Computed values

Task: estimate the GGA-PBE result for L12 CuPt3 (remark: doubtful).
Answer: Fermi velocity averaged over the Fermi surface 3.863 10⁵ m/s

Q: What does PET-MAD-S 1.6+D3(BJ) (machine-learned potential) give for In8P3As5 (#160)?
A: The mean atomic volume is 27.0 Å^3/atom.

Task: estimate the revPBE result for a sheet of GeBi2Te4 (-1% uniaxial strain in its plane, at right angles to a shortest lattice vector) (remark: doubtful).
Answer: ionization energy 4.58 eV

Task: estimate the GGA-PBE result for Pb5Ge2Si5 (P3m1) (on the lattice of Sn5Ge2Si5).
Answer: DOS within ~0.4 eV of EF 0.421 states/eV per atom

Task: estimate the GGA-PBEsol result for Ba2MnFeO6 (P4/mmm).
Answer: formation energy -2.13 eV atom⁻¹

Task: estimate the GGA-PBE result for TiNb2MoN4 (titanium niobium molybdenum nitride) (#10).
Answer: DOS within ~0.2 eV of EF 0.277 states/eV per atom

Q: What does WC give for Ti4IrPd3 intermetallic (#123)?
A: The DOS within ~0.2 eV of EF is 1.305 states/eV per atom.

Task: estimate the LDA result for rock-salt AgF (#225) (+2.4% uniaxial strain along [001]).
Answer: lowest optical phonon frequency at Γ (imaginary shown as negative) 176.5 1/cm

Q: What does r²SCAN give for InGa5N6 (indium gallium nitride) (#8)?
A: The shortest N nearest-neighbour distance is 1.909 Å and the maximum distance from N to its first-shell neighbors is 2.150 Å.

Task: estimate the PET-MAD-S 1.6 (machine-learned potential) result for VW2Ge3Si3 (#8).
Answer: lowest optical phonon frequency at Γ (imaginary shown as negative) 130.4 1/cm

Q: What does GGA-PBEsol give for Ga3AlB2N6 (#8) (at 2.5 GPa)?
A: The mean atomic volume is 9.2 Å^3/atom.

Task: estimate the vdW-DF-cx result for HgZn5S6 (mercury zinc sulfide) (#156) (remark: doubtful: it includes the strain energy of another functional's geometry).
Answer: formation energy -0.74 eV atom⁻¹